Tetrakis(dimethylamido)hafnium adsorbed on a full inhibitor layer of aniline (bound by aniline + OH* → C6H6N* + H2O; 2.7 per nm²), less one molecule per cell, on a-MoO3 with 4.1 OH/nm² (Mo native oxide model) (1.46 nm² supercell) was studied in r²SCAN+rVV10 (remark: one patch of a glass that a learned potential made), where its shortest distance from the molecule's Hf to the surface's O equals 2.16 Å, its z(Hf, precursor) − z(top heavy atom, undisturbed layer) equals -1.0 Å and its Bader charge of the adsorbate equals 0.89 e. HfI4 adsorbed on a full inhibitor layer of (dimethylamino)trimethylsilane (bound by SiMe3(NMe2) + H* → SiC3H9* + C2H7N; 2.8 per nm²), less one molecule per cell, on amorphous SiO2 with 4.1 OH/nm² (1.45 nm² supercell) was studied in r²SCAN+rVV10 (remark: one patch of a glass that a learned potential made; the slab has a lower form), where its shortest distance from the molecule's Hf to the surface's O equals 2.31 Å, its z(Hf, precursor) − z(top heavy atom, undisturbed layer) equals 0.0 Å and its Bader charge of the adsorbate equals 0.05 e. Tetrakis(ethylmethylamido)hafnium adsorbed on amorphous WO3 with 4.1 OH per nm² (a model of tungsten's native oxide) (1.46 nm² cell) was studied in r²SCAN+rVV10 (remark: one patch of a glass that a learned potential made), where its shortest distance from the molecule's Hf to the surface's O equals 2.20 Å, its shortest distance from the molecule's N to the surface's W equals 2.16 Å, its maximum Hf-N bond elongation upon adsorption equals 14 % and its Bader charge of the adsorbate equals 0.36 e. Within r²SCAN+rVV10, (cyclopentadienyl)trimethoxohafnium adsorbed on β-Si3N4(0001) with 6.0 OH/nm² and 6.0 NH/nm² (1.50 nm² supercell) (remark: the slab has a lower form) is found to have a shortest distance from the molecule's Hf to the surface's O of 2.34 Å, a shortest distance from the molecule's O to the surface's H of 1.72 Å, a maximum Hf-O bond elongation upon adsorption of 5 % and a Bader charge of the adsorbate of 0.04 e.